{"compound": "thortveitite-type Sc2Ge2O7", "system": "electrons in the conduction band", "method": "r2SCAN + spin-orbit coupling", "maximum S²σ/τ at 300 K [×10¹⁰ W/(m K² s)]": 8.4, "maximum S²σ/τ at 600 K [×10¹⁰ W/(m K² s)]": 23, "maximum S²σ/τ at 900 K [×10¹⁰ W/(m K² s)]": 33}